Calculated properties

[DFT-r2SCAN] Sc₂S in P4/nmm, no. 129: formation energy = -1.43 eV per atom
[PET-OMat-S (machine-learned potential)] WCr₂ in P6₃/mmc, no. 194: formation energy = 0.07 eV per atom
[DFT-r2SCAN] Pt₂Fe₂NiSi₂ in Cm, no. 8: formation energy = -0.38 eV per atom
[N12] La3Ni2Si3 in Cmcm (remark: doubtful: it includes the strain energy of another functional's geometry): formation energy = -0.80 eV per atom
[DFT-PBEsol] ScCrW₄ in Cm, no. 8: formation energy = 0.13 eV per atom
[TM] Au₃Ag₂In in P2/m, no. 10 (remark: doubtful: it includes the strain energy of another functional's geometry): formation energy = -0.10 eV per atom
[OFR2] SrMgTiPt₂ in I4̄m2, no. 119 (remark: doubtful: it includes the strain energy of another functional's geometry): formation energy = -0.76 eV per atom
[optB88-vdW] Cu2HgSnS4 in Pmn21: formation energy = -0.40 eV per atom
[SOGGA] Zr2Ni4InGa in P-3m1 (remark: doubtful: it includes the strain energy of another functional's geometry): formation energy = -0.51 eV per atom
[PET-MAD-S 1.6 (machine-learned potential)] Mg₃ZrTa₂Zn₃Sn₃ in P1̄, no. 2: formation energy = -0.04 eV per atom
[HSE06+D3(BJ)] ordered HfS₀.₅Se₁.₅ in P2₁/m, no. 11 (remark: doubtful: it includes the strain energy of another functional's geometry): formation energy = -1.61 eV per atom
[vdW-DF] Zr₃Ir₂PdAl₃ in P6̄2m, no. 189 (remark: doubtful: it includes the strain energy of another functional's geometry): formation energy = -0.90 eV per atom
[DFT-PBEsol] Ca3Cu3Ga6Sn2Si in C2: formation energy = -0.35 eV per atom
[PET-OMat-S (machine-learned potential)] Sn₂Si₇C₃ in Cm, no. 8: formation energy = 0.41 eV per atom
[DFT-r2SCAN] Mn₂VB₄ in P1, no. 1: formation energy = -0.55 eV per atom
[PET-OMAD-S (machine-learned potential)] Zr₂Ta₄Mo₂SiGe₃ in C2, no. 5: formation energy = -0.44 eV per atom
[SOGGA] Sc₂Co₃In in P6₃/mmc, no. 194: formation energy = -0.27 eV per atom
[PET-OMat-S (machine-learned potential)] TaSe2 in Cmce, sheet, 1 layer (remark: doubtful: it includes the strain energy of another functional's geometry): formation energy = -0.81 eV per atom
[MACE-MPA-0 (machine-learned potential)] Y₅NiSe₄ in I4/m, no. 87: formation energy = -1.51 eV per atom
[RPA@r2SCAN] V₃Cr₅ in Im3̄m, no. 229: formation energy = -0.08 eV per atom
[DFT-PBEsol] ScZrIrAg in F-43m: formation energy = -0.54 eV per atom
[DFT-PBEsol] Ti₄TaAl₅ in P2/m, no. 10: formation energy = -0.38 eV per atom
[BLYP] Y2ScAu2 in P4/mbm (remark: doubtful: it includes the strain energy of another functional's geometry): formation energy = -0.75 eV per atom
[optB88-vdW] CaIrO3 in Cmcm (remark: doubtful): formation energy = -2.08 eV per atom
[DFT-HSE06] Y2SSeH2 in P-3m1: formation energy = -1.67 eV per atom
[DFT-r2SCAN] Sc3SiSe2 in Immm: formation energy = -1.56 eV per atom
[DFT-HSE06] CoAl₆Ge₂ in P6̄2m, no. 189 (remark: doubtful: it includes the strain energy of another functional's geometry): formation energy = -0.12 eV per atom
[DFT-r2SCAN] CaZnW2O8 in I-4: formation energy = -2.41 eV per atom
[WC] Ca₂MgPAs in Cmc2₁, no. 36 (remark: doubtful: it includes the strain energy of another functional's geometry): formation energy = -1.09 eV per atom
[optB88-vdW] NiAs-type MgSe in P63/mmc: formation energy = -1.25 eV per atom; vs experiment: MgSe (phase not stated): formation enthalpy -272.9 kJ/mol
[DFT-r2SCAN] Ir5RhCo8 in C2 (remark: doubtful): formation energy = 0.05 eV per atom
[DFT-HSE06] SrMgAlSi₃ in P3m1, no. 156 (remark: doubtful: it includes the strain energy of another functional's geometry): formation energy = -0.11 eV per atom